Computed values

With B1WC, we obtain for Ag2Ga2TeS3 in C2 (remark: doubtful: it includes the strain energy of another functional's geometry) a mixing enthalpy with respect to I-42d AgGaS2 and I-42d AgGaTe2 of 25.68 meV per atom.